First-principles data

hybrid DFT (HSE06) gives interstitial C in monoclinic HfO2 (P21/c) (net spin 1 μB at charge -3 and 0 μB at charge -4, in a metastable form at charge -4) (remark: one charge is never the lowest (negative U); the same atoms are lower as another defect; such values missed their lab check) an energy released on relaxing charge state -3 from the equilibrium geometry of charge state -4 to its own of 1.56 eV, a S$_{HR}$ in charge state -3, from the geometry of charge state -4 of 80, an effective phonon frequency ħΩ for charge state -3 in the -3/-4 configuration coordinate diagram of 17 meV, an energy released on relaxing charge state -4 from the equilibrium geometry of charge state -3 to its own of 1.32 eV, a S$_{HR}$ in charge state -4, from the geometry of charge state -3 of 70 and an effective phonon frequency ħΩ for charge state -4 in the -3/-4 configuration coordinate diagram of 15 meV.